1. Li$_7$Ca$_2$CuN$_4$ in Imm2: the RPA on formation and cohesion (on PBEsol's orbitals) cohesive energy by the RPA 3.07 eV per atom, formation energy by the RPA -0.51 eV per atom